Calculated properties

r²SCAN predicts that monoclinic BaCm2Si3O10 [P21/m] has a net moment of 0.00 μB per formula unit.
r²SCAN predicts that tetragonal CmZnSbO [P4/nmm] has a net moment of 0.00 μB per formula unit.